Simulation summary

r2SCAN gives Y7Mg3Ge8 in P21 a net magnetic moment of 0.00 μB/atom.
r2SCAN predicts that monoclinic Ge₂TeS in P2₁/m has a shear modulus of 17 GPa and a Young's modulus of 40 GPa.
r2SCAN gives the (101) facet of layered perovskite Sr₂MoO₄ in I4/mmm a surface energy of 1.23 J/m2.
In the lab, MoI2 (Cmce) shows a formation enthalpy of -105 kJ/mol. r2SCAN+rVV10 gives orthorhombic MoI₂ in Cmce a formation energy of -0.44 eV/atom.
r2SCANh predicts that CaAl2As2 in R-3m has a formation energy of -0.85 eV/atom.
HSE06 with spin-orbit coupling where it matters, averaged at 300 K, over all directions predicts that tetragonal MgHgZn₂S₄ in I4̄2m has a mean hole mass in HSE06 of 0.92 mₑ.
r2SCAN gives the (31-2) surface of LiNi4O5 in C2/m (remark: on (31−2), next to Ni and O) a barrier to splitting gaseous H2 in r2SCAN of 0.471 eV, a barrier to splitting adsorbed H2 in r2SCAN of 0.60 eV, a transition-state energy for splitting H2 in r2SCAN of 0.47 eV and an energy of H2's fragments side by side in r2SCAN of -0.56 eV.
r2SCAN+rVV10 predicts that Ag2W2O7 in P-1 has a density of 7.89 g/cm³, an energy above competing phases of -4 meV/atom and a cohesive energy of 5.68 eV/atom.